With PBE+D3(BJ), we obtain for a Zn substitutional on Ga (site 4 of 4) in Ga4SeS3 in P3m1 (x_Zn = 25%) a lattice parameter a of 3.703 angstrom, a cell length c of 14.96 angstrom, a mean distance between the dopant and its 4 nearest neighbours of 2.306 angstrom and a change in average atomic volume of -0.037 %.

Calculations on a W substitutional on Re in hexagonal ReB2 (1 out of 8) with PBE yield a lattice parameter a of 2.912 angstrom, a cell length c of 7.528 angstrom, a mean distance between the dopant and its 8 nearest neighbours of 2.273 angstrom and a change in average atomic volume of 0.540 %.

Calculations on Sb substituting for Sn in SnPb3O4 in I4mm (1 in 4) with rVV10 yield a lattice parameter a of 5.689 angstrom, a cell length c of 9.846 angstrom, a mean distance between the dopant and its 4 nearest neighbours of 2.118 angstrom and a change in average atomic volume of -1.682 %.

With PBEsol, we obtain for BaFe2PAs in I4mm a lattice parameter a of 3.832 angstrom, a cell length c of 12.27 angstrom, a calculated density of 6.544 g/cc, a mean distance to the closest neighbouring atom of 2.428 angstrom and a minimum nearest-neighbour distance of 2.176 angstrom.

With PBE, we obtain for Ga2Al3 in C2/m a lattice parameter a of 9.679 angstrom, a b-axis lattice constant of 2.898 angstrom and a cell length c of 7.067 angstrom.

With PBE, we obtain for an As substitutional on S in ReSTe in F-43m (x_As = 12.5%) a lattice parameter a of 10.19 angstrom, a mean distance between the dopant and its 3 nearest neighbours of 2.497 angstrom and a change in average atomic volume of 0.086 %.

With PBEsol, we obtain for Pb5S4Se in Immm a lattice parameter a of 4.197 angstrom, a b-axis lattice constant of 5.944 angstrom, a cell length c of 20.99 angstrom, a calculated density of 7.884 g/cc, a mean distance to the closest neighbouring atom of 2.949 angstrom and a minimum nearest-neighbour distance of 2.936 angstrom.

Calculations on Li2HfWO6 in R3 with PBE yield a lattice parameter a of 5.207 angstrom, a cell length c of 13.94 angstrom, a calculated density of 7.186 g/cc, a mean distance to the closest neighbouring atom of 1.966 angstrom and an average distance d_avg from Li to the 3 nearest atoms of 2.057 angstrom.

With LDA, we obtain for In2Al2PAs3 in Cm a lattice parameter a of 13.56 angstrom, a b-axis lattice constant of 4.079 angstrom, a cell length c of 7.063 angstrom, a calculated density of 4.657 g/cc, a mean distance to the closest neighbouring atom of 2.458 angstrom and an angle β between the conventional lattice vectors a and c of 100.0 degrees.

Calculations on N substituting for O (site 2 of 2) in LaCrO3 in Pnma (4.17% N) with LDA (remark: not the ground state) yield a lattice parameter a of 5.405 angstrom, a b-axis lattice constant of 7.651 angstrom, a cell length c of 5.428 angstrom, a mean distance between the dopant and its 2 nearest neighbours of 1.848 angstrom and a change in average atomic volume of -0.332 %.

Calculations on BaSrBiCl in P4/mmm with PBEsol yield a lattice parameter a of 4.667 angstrom and a cell length c of 6.723 angstrom.

Calculations on a S substitutional on N in rock salt InN in Fm-3m (1 out of 16) with PBEsol yield a lattice parameter a of 4.714 angstrom, a mean distance between the dopant and its 6 nearest neighbours of 2.520 angstrom and a change in average atomic volume of 4.408 %.